compound; space group; case; method; remark; result
rutile SnO2; -; iron in an interstitial position, at the global minimum of its migration energy profile; DFT (PBEsol); not checked against measurements; "relaxation volume (charge +3, Fermi level at the valence band top) 10.4 Å³; relaxation volume (charge +3, Fermi level at the conduction band bottom) 36.2 Å³"
alpha-Al2O3; -; copper in an interstitial position adjacent to zinc incorporated on the aluminum sublattice, most stable geometry for each charge state; DFT (r2SCAN); not checked against measurements; "relaxation volume (charge 0) 16.2 Å³; slope of the formation energy with tensile biaxial strain in the (001) plane (charge 0) -385 meV/%; slope of the formation energy with tensile strain under uniaxial stress along [100] (charge 0) -136 meV/%"
wurtzite BeO; -; helium in an interstitial position, at the global minimum of its migration energy profile; hybrid DFT (HSE06); not checked against measurements; relaxation volume (charge 0) 4.3 Å³
4H-SiC; -; fluorine in an interstitial position adjacent to beryllium incorporated on the silicon sublattice, most stable geometry for each charge state; hybrid DFT (HSE06); "the pair may not be bound; not checked against measurements"; "relaxation volume (charge -3, Fermi level at the valence band top) 9.1 Å³; relaxation volume (charge -3, Fermi level at the conduction band bottom) 8.1 Å³; slope of the formation energy with tensile biaxial strain in the (001) plane (charge -3, Fermi level at the valence band top) -145 meV/%; slope of the formation energy with tensile strain under uniaxial stress along [100] (charge -3, Fermi level at the valence band top, minimum over orientations) -73 meV/%; slope of the formation energy with tensile strain under uniaxial stress along [100] (charge -3, Fermi level at the valence band top, maximum over orientations) -50 meV/%"
ZB GaAs; -; hafnium incorporated on the gallium sublattice, most stable geometry for each charge state; hybrid DFT (HSE06); -; "relaxation volume (charge +1, Fermi level at the valence band top) 13.5 Å³; relaxation volume (charge +1, Fermi level at the conduction band bottom) 32.3 Å³; slope of the formation energy with tensile biaxial strain in the (001) plane (charge +1, Fermi level at the valence band top) -70 meV/%; slope of the formation energy with tensile strain under uniaxial stress along [110] (charge +1, Fermi level at the valence band top) -34 meV/%"
wurtzite GaN; P63mc; B on Ga's site next to Be on Ga's site, in its lowest form at each charge; hybrid DFT (HSE06); "the pair may not be bound; not checked against measurements"; "relaxation volume (charge -1, Fermi level at the valence band top) -20.0 Å³; relaxation volume (charge -1, Fermi level at the conduction band bottom) -26.1 Å³; slope of the formation energy with tensile biaxial strain in the (001) plane (charge -1, Fermi level at the valence band top) 422 meV/%; slope of the formation energy with tensile strain under uniaxial stress along [100] (charge -1, Fermi level at the valence band top, minimum over orientations) 136 meV/%; slope of the formation energy with tensile strain under uniaxial stress along [100] (charge -1, Fermi level at the valence band top, maximum over orientations) 147 meV/%"
orthorhombic TiSi; Pnma, orthorhombic; S_i migration, highest saddle point along the three-dimensional migration path, S adjacent to 2 Si and 3 Ti; DFT (r2SCAN); rough, from a coarse k-mesh; relaxation volume 23.7 Å³
alpha-quartz SiO2; P3221, trigonal; lithium in an interstitial position adjacent to aluminum incorporated on the silicon sublattice, most stable geometry for each charge state; hybrid DFT (HSE06); not checked against measurements; "relaxation volume (charge +1, Fermi level at the valence band top) 13.3 Å³; relaxation volume (charge +1, Fermi level at the conduction band bottom) 30.2 Å³"
diamond cubic Si; -; nitrogen in an interstitial position adjacent to a substitutional antimony dopant, most stable geometry for each charge state; DFT (r2SCAN); -; "relaxation volume (charge +1, Fermi level at the valence band top) 17.6 Å³; relaxation volume (charge +1, Fermi level at the conduction band bottom) 14.7 Å³; slope of the formation energy with tensile biaxial strain in the (001) plane (charge +1, Fermi level at the valence band top, minimum over orientations) -215 meV/%; slope of the formation energy with tensile biaxial strain in the (001) plane (charge +1, Fermi level at the valence band top, maximum over orientations) 26 meV/%; slope of the formation energy with tensile strain under uniaxial stress along [110] (charge +1, Fermi level at the valence band top, minimum over orientations) -108 meV/%; slope of the formation energy with tensile strain under uniaxial stress along [110] (charge +1, Fermi level at the valence band top, maximum over orientations) 68 meV/%"
trigonal Ta2C; P-3m1, trigonal; F_i migration, (001) in-plane diffusion, highest-lying saddle configuration, fluorine neighboured by 3 Ta and 1 C; DFT (r2SCAN); rough, from a coarse k-mesh; relaxation volume 9.5 Å³
monoclinic HfO2; P21/c, monoclinic; silicon incorporated on the hafnium sublattice adjacent to aluminum incorporated on the hafnium sublattice, most stable geometry for each charge state; DFT (r2SCAN); not checked against measurements; "relaxation volume (charge -1, Fermi level at the valence band top) -3.5 Å³; relaxation volume (charge -1, Fermi level at the conduction band bottom) -4.4 Å³; slope of the formation energy with tensile biaxial strain in the (001) plane (charge -1, Fermi level at the valence band top) 302 meV/%; slope of the formation energy with tensile strain under uniaxial stress along [100] (charge -1, Fermi level at the valence band top) 62 meV/%"
monoclinic ZrO2; P21/c; Ge on Zr's site next to Mg on Zr's site, in its lowest form at each charge; DD-r²SCAN; not checked against measurements; "relaxation volume (charge -2, Fermi level at the valence band top) 0.3 Å³; relaxation volume (charge -2, Fermi level at the conduction band bottom) -0.4 Å³; slope of the formation energy with tensile biaxial strain in the (001) plane (charge -2, Fermi level at the valence band top) 141 meV/%; slope of the formation energy with tensile strain under uniaxial stress along [100] (charge -2, Fermi level at the valence band top) -83 meV/%"
cubic BAs; -; cobalt in an interstitial position, at the global minimum of its migration energy profile; hybrid DFT (HSE06); not checked against measurements; "relaxation volume (charge +1, Fermi level at the valence band top) 11.0 Å³; relaxation volume (charge +1, Fermi level at the conduction band bottom) 10.0 Å³"
face-centered cubic Co; -; substitutional zirconium dopant; RPBE; this method missed its lab check; "relaxation volume 10.0 Å³; slope of the formation energy with tensile biaxial strain in the (111) plane -172 meV/%; slope of the formation energy with tensile strain under uniaxial stress along [100] -32 meV/%"
sinoite (Si2N2O); -; phosphorus incorporated on the silicon sublattice adjacent to phosphorus incorporated on the silicon sublattice, most stable geometry for each charge state; hybrid DFT (HSE06); "the pair may not be bound; not checked against measurements"; "relaxation volume (charge +2, Fermi level at the valence band top) -15.0 Å³; relaxation volume (charge +2, Fermi level at the conduction band bottom) 3.5 Å³; slope of the formation energy with tensile biaxial strain in the (001) plane (charge +2, Fermi level at the valence band top) 238 meV/%; slope of the formation energy with tensile strain under uniaxial stress along [100] (charge +2, Fermi level at the valence band top) 112 meV/%"
zinc-blende BN; -; magnesium incorporated on the boron sublattice adjacent to beryllium incorporated on the boron sublattice, most stable geometry for each charge state; DD-r²SCAN; not checked against measurements; "relaxation volume (charge -1, Fermi level at the valence band top) 12.4 Å³; relaxation volume (charge -1, Fermi level at the conduction band bottom) 11.8 Å³; slope of the formation energy with tensile biaxial strain in the (001) plane (charge -1, Fermi level at the valence band top, minimum over orientations) -526 meV/%; slope of the formation energy with tensile biaxial strain in the (001) plane (charge -1, Fermi level at the valence band top, maximum over orientations) -445 meV/%; slope of the formation energy with tensile strain under uniaxial stress along [110] (charge -1, Fermi level at the valence band top, minimum over orientations) -282 meV/%; slope of the formation energy with tensile strain under uniaxial stress along [110] (charge -1, Fermi level at the valence band top, maximum over orientations) -168 meV/%"
C; Fd-3m; Al on C's site next to Be on C's site, in its lowest form at each charge; DFT (r2SCAN); -; "relaxation volume (charge +1, Fermi level at the valence band top) 9.5 Å³; relaxation volume (charge +1, Fermi level at the conduction band bottom) 10.3 Å³; slope of the formation energy with tensile biaxial strain in the (001) plane (charge +1, Fermi level at the valence band top) -478 meV/%; slope of the formation energy with tensile strain under uniaxial stress along [110] (charge +1, Fermi level at the valence band top, minimum over orientations) -318 meV/%; slope of the formation energy with tensile strain under uniaxial stress along [110] (charge +1, Fermi level at the valence band top, maximum over orientations) -154 meV/%"
tetragonal HfSiO4; I41/amd, tetragonal; silicon antisite on the hafnium site adjacent to a silicon antisite on the hafnium site, most stable geometry for each charge state; hybrid DFT (HSE06); not checked against measurements; "relaxation volume (charge +1, Fermi level at the valence band top) 10.5 Å³; relaxation volume (charge +1, Fermi level at the conduction band bottom) 14.4 Å³"
α-Ti; P63/mmc; Rh on Ti's site; DFT (r2SCAN); the same calculation in PBEsol missed its lab check; "relaxation volume -6.0 Å³; slope of the formation energy with tensile biaxial strain in the (001) plane 36 meV/%; slope of the formation energy with tensile strain under uniaxial stress along [100] 11 meV/%"
zinc-blende Si0.5Ge0.5; F-43m, cubic; silicon monovacancy adjacent to tin incorporated on the germanium sublattice, ordered alloy, lowest-energy configuration for each charge state; hybrid DFT (HSE06); not checked against measurements; "relaxation volume (charge -2, Fermi level at the valence band top) -12.7 Å³; relaxation volume (charge -2, Fermi level at the conduction band bottom) -7.1 Å³; slope of the formation energy with tensile biaxial strain in the (001) plane (charge -2, Fermi level at the valence band top) 87 meV/%; slope of the formation energy with tensile strain under uniaxial stress along [110] (charge -2, Fermi level at the valence band top, minimum over orientations) -37 meV/%; slope of the formation energy with tensile strain under uniaxial stress along [110] (charge -2, Fermi level at the valence band top, maximum over orientations) 121 meV/%"
tetragonal TiAl3; I4/mmm, tetragonal; iodine in an interstitial position, ground-state site, kick-out geometry with I on the Al site, I neighbors: 4 Ti and 8 Al, matrix Al shifted off-lattice; DFT (r2SCAN); rough, from a coarse k-mesh; relaxation volume 31.1 Å³
C-type Y2O3; -; zirconium incorporated on the yttrium sublattice adjacent to silicon incorporated on the yttrium sublattice, most stable geometry for each charge state; DFT (r2SCAN); not checked against measurements; "relaxation volume (charge 0) -9.3 Å³; slope of the formation energy with tensile biaxial strain in the (001) plane (charge 0, minimum over orientations) 20 meV/%; slope of the formation energy with tensile biaxial strain in the (001) plane (charge 0, maximum over orientations) 130 meV/%; slope of the formation energy with tensile strain under uniaxial stress along [110] (charge 0, minimum over orientations) -43 meV/%; slope of the formation energy with tensile strain under uniaxial stress along [110] (charge 0, maximum over orientations) 126 meV/%"
zinc-blende ZnS; -; gold incorporated on the zinc sublattice, most stable geometry for each charge state; DD-r²SCAN; not checked against measurements; "relaxation volume (charge -1, Fermi level at the valence band top) 5.4 Å³; relaxation volume (charge -1, Fermi level at the conduction band bottom) -4.5 Å³; slope of the formation energy with tensile biaxial strain in the (001) plane (charge -1, Fermi level at the valence band top) -21 meV/%; slope of the formation energy with tensile strain under uniaxial stress along [110] (charge -1, Fermi level at the valence band top) -11 meV/%"
cubic Zr3Al; Pm-3m, cubic; aluminum monovacancy adjacent to carbon in an interstitial position; DFT (r2SCAN); probably only metastable against splitting into two defects; "relaxation volume (216-site supercell) 5.5 Å³; distance from the defect atom to the nearest Al atom 2.11 Å; distance from the C defect atom to the center of the vacant site 2.26 Å; Bader charge of the C defect atom -2.28 e"
hexagonal NbN; P-6m2, hexagonal; Cl_i migration, Cl substitutional on a N site by kick-out in the ground state, highest saddle of [001] migration, Cl coordinated by 3 N + 6 Nb; DFT (r2SCAN); rough, from a coarse k-mesh; relaxation volume 19.9 Å³
rhombohedral LaAlO3; R-3c, rhombohedral; lanthanum monovacancy adjacent to hafnium incorporated on the aluminum sublattice, most stable geometry for each charge state; HSEsol; "rough, as the host's stress is far from linear; not checked against measurements"; "relaxation volume (charge -1, Fermi level at the valence band top) 14.1 Å³; relaxation volume (charge -1, Fermi level at the conduction band bottom) 15.8 Å³"
orthorhombic ZrSi2; Cmcm, orthorhombic; P at a vacancy trap on the Si sublattice, most stable of the nonequivalent Si vacancy sites, P with 2 Si and 6 Zr neighbors; DFT (r2SCAN); rough, from a coarse k-mesh; relaxation volume -1.3 Å³
V2AlC; P63/mmc; N migration by the interstitial mechanism, at the highest saddle for diffusion in three dimensions, N next to 6 V, host C displaced off the lattice sites; DFT (r2SCAN); rough, from a coarse k-mesh; relaxation volume 8.5 Å³
anatase TiO2; I41/amd; interstitial S, in the lowest form on its migration path; DFT (PBEsol); not checked against measurements; "relaxation volume (charge +2, Fermi level at the valence band top) 12.9 Å³; relaxation volume (charge +2, Fermi level at the conduction band bottom) 10.5 Å³"
Au; Fm-3m; Zn on Au's site next to a vacancy of Au, in the lowest form on its migration path; RPBE; "a rival form or path lies close; the same calculation in PBEsol missed its lab check"; relaxation volume -10.5 Å³
C-type Sc2O3; -; scandium monovacancy adjacent to tin incorporated on the scandium sublattice, at the global minimum of its migration energy profile; hybrid DFT (HSE06); "a rival form or path lies close; not checked against measurements"; "relaxation volume (charge -2, Fermi level at the valence band top) 8.3 Å³; relaxation volume (charge -2, Fermi level at the conduction band bottom) 5.7 Å³"
Cu2O; Pn-3m; Na on Cu's site next to Zn on Cu's site, in its lowest form at each charge; HSEsol; not checked against measurements; "relaxation volume (charge -1, Fermi level at the valence band top) 5.4 Å³; relaxation volume (charge -1, Fermi level at the conduction band bottom) 1.8 Å³; slope of the formation energy with tensile biaxial strain in the (001) plane (charge -1, Fermi level at the valence band top, minimum over orientations) -19 meV/%; slope of the formation energy with tensile biaxial strain in the (001) plane (charge -1, Fermi level at the valence band top, maximum over orientations) -7 meV/%; slope of the formation energy with tensile strain under uniaxial stress along [110] (charge -1, Fermi level at the valence band top, minimum over orientations) -17 meV/%; slope of the formation energy with tensile strain under uniaxial stress along [110] (charge -1, Fermi level at the valence band top, maximum over orientations) 5 meV/%"